Calculated properties

Calculations on an O atom (in CHO2; bonded to C; accepting an H bond from O) of reacted HCOOH (split into CHO2 (on Si) and H (on O)) on dried a-SiO₂ slab with a free OH coverage of 1.4 nm⁻² and strained Si exposed at the surface (coverage 0.69 per nm²) with r2SCAN ΔSCF on r2SCAN+rVV10 geometries (remark: not checked against measurements; one small patch, and a learned potential made the glass; the surface is metastable, as it has a lower form; other products may be lower) yield a core-level O 1s binding-energy shift (relative to O bonded to C in gaseous HCOOH) of -0.09 eV, an initial-state part of the O 1s shift (relative to O bonded to C in gaseous HCOOH) of 1.01 eV and a final-state (screening) part of the O 1s shift (relative to O bonded to C in gaseous HCOOH) of -1.10 eV.

Calculations on RuAl (CsCl prototype), Σ5 (310)[001] symmetric tilt GB, W on Ru site (substituting for Ru 1.7 Å from the boundary plane, one solute atom per 0.84 nm²) with r2SCAN (remark: not checked against measurements) yield a segregation energy from a substitutional site in bulk RuAl (negative if bound) of -0.22 eV.